DFT results

[rev-vdW-DF2 on r2SCAN+rVV10 geometries] borophosphosilicate glass with a 3:2:14 molar ratio of boron to phosphorus to silicon (model composition Si28B6P4O75), reaction Si-O + NH3 → Si-NH2 + H-O of one molecule with one Si-O bond, at one 1.66 Å bond picked for a low transition state, with the attacked Si bonded to 4 O, and the leaving O to 1 P and 1 Si at an angle of 123° to the bond (remark: barely checked against measurements; the glass is a bond-switching model; other bonds change too; probably about 0.2 eV too low, to judge by coupled cluster on molecules; includes a lasting rearrangement of the glass): ETS (vs. free gas + empty glass) = 0.28 eV
[rev-vdW-DF2//r2SCAN+rVV10] clean Cu2O(111), ligand transfer O* + NbF5 → O-NbF4* + F*, which hands F to a top Cu atom (originally bonded to 1 O), 1.24 nm² cell (remark: not checked against measurements; a higher saddle may lie on the way; a lower path may exist; a spin crossing wasn't calculated; much of the barrier may be the way back from a partly reacted state): apparent activation barrier relative to the separated reactants = -0.70 eV, transition-state energy relative to the final state, ETS − EFS = 0.02 eV
[ωB97M-V//r2SCAN+rVV10] methyl-terminated amorphous SiO2 with residual OH (2.8 Si-CH3 and 1.4 OH per nm²), a model of SiOCH, reaction O-H* + RuCpEt(CO)2 → O-RuEt(CO)2* + CpH (RuCpEt(CO)2 = dicarbonyl(cyclopentadienyl)(ethyl)ruthenium) at a full inhibitor layer of acetic acid (bound by AcOH + OH* → C2H3O2* + H2O; 0.7 per nm²), 1.45 nm² cell (remark: not checked against measurements; one patch of a glass that a learned potential made; the slab may have a lower form): ΔETS (vs. separated reactants) = 1.49 eV, activation barrier from the adsorbed state = 2.12 eV, ETS(inhibited) − ETS(uninhibited), each at its best site = 0.66 eV, reaction energy from the separated reactants to the adsorbed products = 1.03 eV, overall energy change of reaction from isolated reactants to isolated products = 2.17 eV
[rev-vdW-DF2//r2SCAN+rVV10] clean Si0.5Ge0.5(001)-2×1, strained to the lattice of Si (−2.0%), reaction PH3(g) → PH2* + H* (dissociative adsorption) at the two atoms of one dimer (bare Ge and bare Ge), 2.36 nm² cell (remark: r2SCAN+rVV10 missed its lab check on barriers; one random arrangement of the alloy): relative energy of the transition state (zero = separated reactants) = 0.11 eV, reverse barrier height Eb,rev = 1.30 eV
[HSE06-D3(BJ)//r2SCAN+rVV10] amorphous Si3N4 with 4.3 NH2 and 4.3 NH per nm², reaction [C4H8O]* + Ru(PhEt)(Et-chd) → [C4H8O]Ru(PhEt)* + Et-chd (Ru(PhEt)(Et-chd) = (1-ethyl-1,4-cyclohexadiene)(ethylbenzene)ruthenium) at a full inhibitor layer of butanal (bound by butanal → C4H8O*; 0.9 per nm²), 1.16 nm² cell (remark: not checked against measurements; a spectator ligand has slipped on or left its metal; from a constrained structure, not a true saddle; its edge-sharing tetrahedra may be unusually reactive; one patch of a glass that a learned potential made; the constraint may raise the top; the slab has a lower form): ΔETS (vs. separated reactants) = 2.75 eV, activation barrier from the adsorbed state = 3.93 eV
[rev-vdW-DF2//r2SCAN+rVV10] amorphous Al2O3 with 7.2 OH/nm², reaction [C2H2N3]* + Mo(CO)6 → [C2H2N3]Mo(CO)5* + CO at a full inhibitor layer of 1,2,4-triazole (bound by triazole + OH* → C2H2N3* + H2O; 2.7 per nm²), 1.11 nm² cell (remark: not checked against measurements; an unconfirmed saddle; one patch of a glass that a learned potential made; the slab has a lower form): ΔETS (vs. separated reactants) = 0.99 eV, activation barrier from the adsorbed state = 1.63 eV
[r2SCAN+rVV10] clean Ru(0001), reaction HfCl4 → HfCl3* + Cl* at a full inhibitor layer of (dimethylamino)trimethylsilane (bound by SiMe3(NMe2) → SiC5H14N* + ½ H2; 1.9 per nm²), less one molecule per cell,, 1.57 nm² cell (remark: not checked against measurements): ΔETS (vs. separated reactants) = -2.52 eV, activation barrier from the adsorbed state = 0.66 eV, ETS(inhibited) − ETS(uninhibited), each at its best site = 0.30 eV, reaction energy from the separated reactants to the adsorbed products = -2.95 eV
[PBE0-D3(BJ) on r2SCAN+rVV10 geometries] AlN in non-crystalline form, reaction Al-N + H2O → Al-OH + H-N of one molecule with one Al-N bond, at one 2.04 Å bond picked for a low transition state, with the attacked Al bonded to 4 N, and the leaving N to 4 Al at angles of 87°, 114° and 116° to the bond (remark: barely checked against measurements; a learned potential made the glass; probably about 0.2 eV too low, to judge by coupled cluster on molecules; the search is unsure in glasses with a metal): ETS (vs. free gas + empty glass) = 0.11 eV, barrier to reaction from the molecule's energetically most favourable state beside the bond = 0.14 eV